Simulation summary

- YPt2Au [P4/mmm]: r2SCAN Y 4d PDOS per atom integrated over occupied states 2.2, band center ε_4d − EF of occupied Y states -4.35 eV, Pt 5d PDOS per atom integrated over occupied states 9.1, band center ε_5d − EF of occupied Pt states -3.78 eV, Au 5d PDOS per atom integrated over occupied states 9.6, band center ε_5d − EF of occupied Au states -5.61 eV
- CsAmNb2O7 [Pmc21]: r2SCAN theoretical E_gap 0.55 eV
- AuS [C2/m]: r2SCAN+rVV10 effective mass of holes at 33° to the bc-plane normal 0.41 mₑ, hole eff. mass (b direction) 0.87 mₑ, effective hole mass along a direction tilted 33° from the c axis 1.5 mₑ
- Mg2CuZn2 [Pmmn]: r2SCAN CIELAB lightness L* 89, a* 0.00, yellowness (b*) -2, C* (CIELAB color) 2
- Al2O3 [R3m]: r2SCAN formation energy relative to the convex hull 107 meV/atom, crystal binding energy relative to isolated atoms 6.34 eV/atom, volumetric mass density 3.75 g/cm^3 [experiment: Al2O3 (phase not stated): cohesive energy = 728.32 kcal/mol (0 K); Al2O3 (α (corundum), R-3c): density = 3.96 g/cm³ (ceramic, 99.9% pure)]
- Ca2Ga2O5 [Ima2]: r2SCAN electric field gradient (EFG) Vzz at calcium nuclei 2.14 ×10²¹ V/m², (Vxx − Vyy)/Vzz at the Ca site 0.82, Ca quadrupolar coupling constant CQ (absolute value) 2.11 MHz, frequency of the uppermost Ca NQR line 0.420 MHz
- Pd4PtAu7 [P-3m1]: r2SCAN formation energy from the elements -0.05 eV/atom
- BaMnAgP [P4/nmm]: r2SCAN (remark: metallic, and in good metals electrons carry most of the heat) bulk modulus divided by modulus of rigidity 1.92, longitudinal sound velocity vL 3.65 km/s, sound velocity vT (shear mode) 2.02 km/s, average acoustic velocity 2.25 km/s, Debye temperature θD 233 K, minimum lattice contribution to the thermal conductivity 0.52 W/m·K